Simulation summary

[PBEsol on HSE06 geometries] GeO2/Ge(001) structure after nitridation, model's 2 Ge atoms bonded to three Ge and one H in the Ge in a stack (remark: atoms' shifts narrowly missed their lab check; one small model of the interface): mean initial-state Ge 2p binding-energy shift (relative to the mean line inside the Ge) = -0.20 eV, lowest initial-state Ge 2p binding-energy shift (relative to the mean line inside the Ge) = -0.25 eV, highest initial-state Ge 2p binding-energy shift (relative to the mean line inside the Ge) = -0.14 eV
[PBEsol on HSE06 geometries] SiO2/Si0.25Ge0.75(001) with the substrate at its relaxed lattice constant, model's 2 Ge atoms bonded to two Si, one Ge and one H in the Si0.25Ge0.75 in a stack (remark: atoms' shifts narrowly missed their lab check; one small model of the interface; the alloy is an ordered stand-in): mean initial-state Ge 2p binding-energy shift (relative to the mean line inside the Si0.25Ge0.75) = -0.19 eV, lowest initial-state Ge 2p binding-energy shift (relative to the mean line inside the Si0.25Ge0.75) = -0.31 eV, highest initial-state Ge 2p binding-energy shift (relative to the mean line inside the Si0.25Ge0.75) = -0.07 eV